With HSE06-D3(BJ)//r2SCAN+rVV10, we obtain for the reaction O-SiH(NMe2)(OH)* + H2O → O-SiH(OH)2* + HNMe2 (co-reactant's ligand exchange; following O-H* + SiH(NMe2)3 → O-SiH(NMe2)2* + HNMe2 and then O-SiH(NMe2)2* + H2O → O-SiH(NMe2)(OH)* + HNMe2; the grafted Si is bonded to one O of the surface) on SiO2(101) (α-cristobalite, 4.9 single silanols/nm²) (1.63 nm² supercell) a calculated gap of the thin slab with its surface states (before the step) of 6.07 eV, a highest occupied level of the slab (before the step, relative to vacuum) of -7.20 eV, a lowest unoccupied level of the slab (before the step, relative to vacuum) of -1.13 eV, a calculated gap of the thin slab with its surface states (at the transition state) of 6.98 eV, a calculated gap of the thin slab with its surface states (after the step, with any gaseous product gone) of 7.72 eV and a highest occupied level of the slab (after the step, with any gaseous product gone, relative to vacuum) of -9.15 eV.